Simulation summary

At the ωB97M-V/SMD//B3LYP-D4 level, the cleavage of the Si-N bond in Si(NH₂)F₂-N(SiH₃)₂ (Si3N4 cluster model) by aqueous F⁻ in the presence of NH₄⁺ (associative mechanism, 3 additional explicit waters, preformed etchant complex at 1 mol/L) (remark: this method missed its lab check) shows a Gibbs energy of the reactant complex relative to the separated reactants (25 °C) of 25.8 kJ/mol, a Gibbs energy of the first intermediate relative to the separated reactants (adduct, 25 °C) of -12.0 kJ/mol, a Gibbs energy of the second transition state relative to the separated reactants (H transfer, 25 °C) of 2.3 kJ/mol, a Gibbs energy of the second intermediate relative to the separated reactants (adduct, 25 °C) of -7.6 kJ/mol, a Gibbs energy of the third transition state relative to the separated reactants (Si-O forms and H transfer, 25 °C) of 7.6 kJ/mol and a Gibbs energy of the third intermediate relative to the separated reactants (adduct, 25 °C) of -46.9 kJ/mol. According to harmonic transition-state theory on RPBE//rev-vdW-DF2, the dissociation of adsorbed CH₃CH₂I into adsorbed C₂H₅ and I on Rh(111) with 1.9 preadsorbed Cp ligands per nm² (1.57 nm² of surface per periodic cell) (remark: any barrier to entering the layer is left out) has a log10 of the reaction probability per collision from the gas (300 °C, if the layer doesn't block it) of -8.8. At the r²SCAN molecular dynamics level, one impact of a neutral 25 eV H atom on p(2×2)-reconstructed Si(100) (initially bare, buckled dimers) after an uptake of 13.5 F atoms nm⁻² (perpendicular impact on a slab at 0 K, lateral offsets of 0.72 Å from F lying 1.0 Å above the uppermost host atom and 1.81 Å from Si lying 0.2 Å below it, depth positive below that atom) (remark: one trajectory, not a mean) shows a distance from the projectile to its nearest atom (at 0.1 fs) of 2.85 Å, a distance from the projectile to its nearest atom (at 1 fs) of 2.25 Å, a distance from the projectile to its nearest atom (at 2 fs) of 1.66 Å, a distance from the projectile to its nearest atom (at 2.9 fs) of 1.14 Å, a distance from the projectile to its nearest atom (at 3.8 fs) of 0.78 Å and a distance from the projectile to its nearest atom (at 4.8 fs) of 0.94 Å. At the HSE06 level, a Sr(Zr) center in baddeleyite (ZrO₂) (spin-polarized, total moment 0 μB at charge state 0 and 1 μB at charge state -1, not the lowest-energy structure but a metastable one at charge state -1) (remark: one charge is never the lowest (negative U); such values missed their lab check) shows a relaxation energy (charge -1, from the geometry of charge 0) of 3.68 eV. At the r²SCAN+rVV10 level, the ligand transfer F* + B(CH3)3 → CH3* + BF(CH3)2, which hands CH3 to a top Si atom (originally bonded to 3 O and 1 F) on a-SiO₂ with an areal fluorine density of 4.1×10¹⁴ cm⁻² (simulation cell with a 1.45 nm² cross-section parallel to the surface) (remark: one patch of a glass that a learned potential made; the surface is metastable, as it has a lower form) shows a Bader charge of the reacting Si atom at the transition state of 3.32 e, a Bader charge of the reacting F atom at the transition state of -0.87 e, a Bader charge of the reacting B atom at the transition state of 2.08 e and a Bader charge of the reacting C atom at the transition state of -0.84 e. At the r²SCAN+rVV10 level, the band of the Hf-Cl stretch of Cl bonded to Hf (mixed with the antisymmetric Hf-O stretch of OH bonded to two Hf; 2 modes per cell) at the reacting site before the step O-HfCl3* + H2O → O-HfCl2(OH)* + HCl (earlier: HfCl4 binds at O-H and loses Cl as HCl) on amorphous HfO₂ with 6.7 OH/nm² (cell covering 1.2 square nanometres) (remark: such values missed their lab check in r2SCAN+rVV10; one small patch, and a learned potential made the glass; less sure, as it couples to atoms that were held) shows a harmonic wavenumber (intensity-weighted mean) of 372 cm-1 and a harmonic wavenumber with D in place of H of 357 cm-1. According to HSE06, a nearest-neighbor Fe(Ga)–Nᵢ pair in GaN (charge 0, spin 2, about Cs symmetry, nucleus: Ga with 4 N at 1.86 to 1.92 Å, 3.49 Å from the atom with the most spin) (remark: the isotropic part lacks core polarization) has an isotropic ⁶⁹Ga hyperfine coupling a of -18.5 MHz and an axial ⁶⁹Ga hyperfine coupling b (A∥ = a + 2b) of -2.61 MHz. According to ωB97M-V/C-PCM//B3LYP-D4, neutral Ge–Si bond hydrolysis in GeH₂(SiH₃)–SiH₃ (SiGe cluster model) in water (neat H₂O, 2 added explicit H₂O, direct route other than the lowest-lying one located, no intermediate adduct) (remark: this method missed its lab check; ωB97M-V's barriers for Ge and SiGe are far above those from measured etch rates) has a Gibbs energy barrier at 25 °C (largest rise from the reactants or any minimum reached first) of 216.5 kJ/mol. According to PBEsol on r²SCAN geometries, Ir migration by the vacancy mechanism in TiSi2 (Fddd) (starting from Ir on Si's site and a vacancy of Si, whose lowest pair has Ir moved to Ti's site, axes a < b < c, rich limits set by the pure elements or spontaneous vacancies, ignoring other compounds) (remark: the same calculation in r2SCAN missed its lab check; diffusion in real samples may be far faster) has an activation energy of diffusion with equilibrium vacancies (Ti-rich) of 2.07 eV and an activation energy of diffusion with equilibrium vacancies (Si-rich) of 3.07 eV. At the LDA on r²SCAN+rVV10 geometries level, a shorted Hf₀.₅Zr₀.₅O₂-based FeCAP (Pca21 phase, (111) orientation) with Ir(111) electrodes (6 cation planes thick, ordered alloy, fcc Ir strained to fit the film, abrupt single-domain model, polarization counted from cubic fluorite, polarized from bottom to top, with one O vacancy just under cation plane 3 from the bottom (by its place in the cubic fluorite), on a site that is fourfold in the bulk, one per 45 Å², neutral cell) (remark: not checked against measurements; includes a local reversal of the film's polarization; includes a change in the film far from the defect) shows a vacancy formation energy (relative to O2 at 0 K, uncorrected) of 6.25 eV. At the r2SCAN level, Ni at the Σ11 (332)[1-10] symmetric tilt grain boundary in bcc Mo (substituting for Mo 0.7 Å from the boundary plane, one solute atom per 0.93 nm²) (remark: this method missed its lab check) shows a segregation energy from a substitutional site in bulk Mo (negative if bound) of -1.54 eV. According to r²SCAN ΔSCF on r²SCAN+rVV10 geometries, an N atom (bonded to 3 Si) of intact adsorbed trisilylamine on clean anatase TiO₂(101) (adsorbed at an areal density of 0.86/nm²) (remark: not checked against measurements; at best metastable, as a reacted form is lower) has a core-level N 1s binding-energy shift (relative to N bonded to 3 Si in gaseous SiH3(NSi2H6)) of -0.32 eV, an initial-state part of the N 1s shift (relative to N bonded to 3 Si in gaseous SiH3(NSi2H6)) of 0.85 eV and a final-state (screening) part of the N 1s shift (relative to N bonded to 3 Si in gaseous SiH3(NSi2H6)) of -1.17 eV. According to r²SCAN ΔSCF on r²SCAN+rVV10 geometries, a C atom (bonded to 3 C and Ru) of intact adsorbed Ru(EtCp)2 on uncovered (100) face of copper (adsorbed at an areal density of 0.99/nm²) (remark: not checked against measurements; partly dissociated, with a bond stretched by over 18%) has a core-level C 1s binding-energy shift (relative to C bonded to 3 C and Ru in gaseous Ru(EtCp)2, after adding the adsorbate-free surface's work function) of -0.45 eV, an initial-state part of the C 1s shift (relative to C bonded to 3 C and Ru in gaseous Ru(EtCp)2, after adding the adsorbate-free surface's work function) of 1.75 eV and a final-state (screening) part of the C 1s shift (relative to C bonded to 3 C and Ru in gaseous Ru(EtCp)2, after adding the adsorbate-free surface's work function) of -2.20 eV. According to rev-vdW-DF2, an ordered monolayer of the sulfonic acid C18H38O3S (R-SO3H → RSO3* + H*, R = octadecyl, H* on a surface anion) on bare β-Ga2O3(010) (1.46 molecules per nm², 1 per cell) (remark: not checked against measurements; the uncoated surface has a lower, rebuilt form) has a reaction energy per molecule (from the uncoated surface and the gas, negative if favourable) of -4.65 eV and a reaction energy per area (from the uncoated surface and the gas, negative if favourable) of -6.8 eV/nm². At the PBEsol on r²SCAN geometries level, Zn on Os's site in OsAl (Pm-3m) (remark: not checked against measurements) shows a solution energy (against bulk Zn and bulk Os) of 0.33 eV. According to PBEsol, random substitution of aluminum by silver in CuAl₂ (I4/mcm) (6.2 defects per 100 lattice sites, i.e. 9% of the Al sublattice) has a density of 5.06 g/cm³ and a volume change from the perfect crystal with as many sites (uncertain by 0.5 points or more) of 0.1 %. At the r²SCAN+rVV10 level, the band of the O-H stretch of OH bonded to two Al (one mode per cell) at the reacting site after the step O-SiMe3* + AlMe3 → O-AlMe2* + SiMe4 (earlier: SiMe3(NMe2) binds at O-H and loses NMe2 as HNMe2) on hydroxylated α-Al₂O₃(0001) surface with 15.3 bridging OH groups per nm² (cell covering 1.4 square nanometres) (remark: the product may have lower forms) shows a mean length of the stretching bonds of 0.958 Å and a Cartesian force constant between the bond's two atoms (along the bond) of 51.0 eV/Å². According to optB86b-vdW on r²SCAN geometries, Sn migration by the vacancy mechanism in V2AlC (P63/mmc) (on Al's site, paired with a vacancy of Al) (remark: not checked against measurements; activation energies built on it missed their lab check) has a migration barrier (within the (001) plane) of 0.77 eV and a top of the highest hop in which the guest moves (above the lowest guest-vacancy pair) of 0.59 eV. At the r²SCAN ΔSCF on r²SCAN+rVV10 geometries level, a surface O atom (bonded to 3 Cu, and to Si of the adsorbate; 0.1 Å above the adsorbate-free surface's top heavy atom) beside reacted Si(nPr)Cl3 (split into C3H7Cl2Si (on Cu and O) and Cl (on Cu)) on bare (111) face of Cu₂O (adsorbed at an areal density of 0.81/nm²) (remark: its lab check passed, but had no case like this; another termination may be more stable; the surface is metastable, as it has a lower form; includes a rearrangement of the slab; other products may be lower) shows a core-level O 1s binding energy (from the vacuum level of the adsorbate-free surface, calibrated to one measured line) of 537.14 eV, a core-level O 1s binding-energy shift (relative to the substrate's own line) of 1.40 eV, an initial-state part of the O 1s shift (relative to the substrate's own line) of 0.63 eV and a final-state (screening) part of the O 1s shift (relative to the substrate's own line) of 0.77 eV. At the r²SCAN+rVV10 level, one Hf adatom on free-standing monolayer 1H-MoS₂ with one Mo replaced by Re (in its adsorbed configuration) (remark: this method missed its lab check) shows a distance from the sheet's mid-plane of 2.38 Å. At the HISS level, interstitial N₂ in an amorphous In–Ga–Zn oxide with atomic ratio In:Ga:Zn = 4:1:1 (remark: a learned potential made the glass; not checked against measurements; a lower hop is often missed; one hop doesn't show how mobile it is) shows a standard deviation over sites beside voids of the lowest single-hop barrier (charge 0, N2 moves to another place) of 0.65 eV. At the rev-vdW-DF2 level, CoH(PF₃)₄(g) + 4 N₂O(g) -> Co(s) + 4 POF₃(g) + 1/2 H₂(g) + 4 N₂(g) (remark: this method missed its lab check, putting depositions too far uphill) shows an electronic reaction energy of -10.09 eV, a reaction free energy with each gas at 1 bar (200 °C) of -12.68 eV, a reaction free energy with each gas at 1 bar (300 °C) of -13.16 eV and a reaction free energy with each gas at 1 bar (400 °C) of -13.64 eV. At the r2SCAN level, an In atom (bonded to 5 O; 3.66 Å from the defect) at an O vacancy with one H 4.3 Å away (charge +1; as H on metal; the missing O was bonded to 3 Ga and 1 Zn; the metals nearest to the vacant site are Ga at 2.1 Å, Zn at 2.2 Å, Ga at 2.4 Å, Ga at 2.5 Å and Ga at 3.1 Å) in low-density non-crystalline InGaZnO₄ (mass density 5.53 g/cm³) (remark: such values missed their lab check, which had only other elements; a learned potential made the glass; the structure isn't a minimum in HSE06) shows a quadrupole coupling C_Q of ¹¹⁵In of 329 MHz and a field-gradient asymmetry η of 0.53. According to r2SCAN, Ge (Fd-3m) doped with 0.781 at.% substitutional Zn (3.4×10²⁰ cm⁻³) (periodic arrangement of neutral dopant atoms, undoped bulk r2SCAN cell dimensions, without spin-orbit coupling, E_CBM evaluated at L) (remark: the same calculation in HSE06 missed its lab check) has a rise of the absorption edge of 0.520 eV. At the PBE0-D3(BJ)/SMD//B3LYP-D4 level, the aqueous cleavage of the Si-Si bond of SiH₂-Si on an edge of a ten-atom silicon cage capped with H, as on a (100) face (a cluster model of silicon), by water (helped by H₃PO₄) (3 more waters included explicitly, 1 mol dm⁻³ etchant, proceeds directly with no adduct) (remark: this method missed its lab check; the change with temperature is unreliable) shows a log10 of the Eyring rate per bond in s⁻¹ (80 °C, 1 mol/L of etchant) of -7.3 and a log10 of the Eyring rate per bond in s⁻¹ (160 °C, 1 mol/L of etchant) of -5.5. According to r²SCAN+rVV10, the reaction Si-N + HBr → Si-Br + H-N of one molecule with one Si-N bond in a-SiBCN containing 8 at.% H (Si₂₈B₂₄N₅₄C₈H₁₀ cell) (at one 1.66 Å bond picked as typical, with the attacked Si bonded to 3 N and 1 C, and the leaving N to 1 B and 1 Si at an angle of 144° to the bond) (remark: the glass is a bond-switching model; other bonds change too; this glass's gap and easiest reactions may be those of defects; the molecule splits at another bond first; the attacked bond doesn't fully break) has a zero-point correction to the reaction energy (from the free gas and the empty glass) of 0.19 eV. According to PBEsol with a finer k-mesh on r²SCAN+rVV10 geometries, the Ni(001)/P4mm-PbZr₀.₅Ti₀.₅O₃(001)/Ni(001) junction in short circuit (single domain, 17 cation planes ending in PbO, alloy in an ordered configuration, fcc Ni strained to the film's lattice) (remark: the same calculation in HSE06 missed its lab check; an interface reacted) has an electron barrier (interface that the polarization points away from) of 1.08 eV, an electron barrier (interface that the polarization points toward) of 0.92 eV, a hole barrier (interface that the polarization points away from) of 1.31 eV and a hole barrier (interface that the polarization points toward) of 1.47 eV. At the rev-vdW-DF2 level, Ni(tmeda)Cl adsorbed on Al-terminated NiAl(100) (tmeda: tetramethylethylenediamine) (remark: this method missed its lab check) shows a formation energy (against Ni(s), CH4(g), NH3(g), HCl(g) and H2(g)) of 1.61 eV. According to r²SCAN-D4//ωB97X-D3(BJ), the gas-phase dissociative ionization e⁻ + ScH(NEtMe)2 → ScH(NEtMe) + NEtMe⁺ (rearranged) + 2 e⁻ (remark: not checked against measurements) has a thermochemical threshold energy at 0 K of 8.96 eV. According to r²SCAN with HSE06 band edges, a P(O) center in LiNbO3-type LiTaO₃ (growth conditions chosen to minimise the dopant's formation energy, chemical potentials of -0.2 eV (P) and -3.63 eV (O) referenced to the elements) (remark: not checked against measurements) has a formation energy with Fermi level at valence band top (charge +1) of 0.29 eV. According to r²SCAN+rVV10, one Se atom on free-standing graphene with a divacancy rebuilt as three pentagons and three heptagons (where it lands) has a distance from the sheet's mid-plane of 2.16 Å, a Bader charge of Se of -0.11 e, a magnetic moment in the PAW sphere of Se of 0.00 μB, a shortest distance from the guest Se to the sheet's C of 2.00 Å, a largest displacement of an atom of the sheet of 0.28 Å and a net spin moment of 0.00 μB. At the HSE06 level, vanadium substituting for Ti in tetragonal SrTiO₃ (I4/mcm) (total magnetic moment 1 μB for q = 0 and 2 μB for q = -1) (remark: the carrier changes its orbital on the way; depends on the cell's size; may include a distortion of the host itself; from an extrapolated curve; such barriers missed their lab check, and real ones can be far lower) shows a classical capture barrier from the configuration-coordinate curves (hole capture at charge -1) of 0.62 eV.